Na3HF2 in C2/m, (001) surface, 6.3 Å film by HSE06@PBE => theoretical smallest direct gap 5.273 eV
AlB4GaN6 in Pm, neutral vacant nitrogen site (site 3 of 6), pure-element reservoirs, 24-atom supercell by SevenNet-l3i5+D3(BJ) (machine-learned potential) => defect formation energy 1.20 eV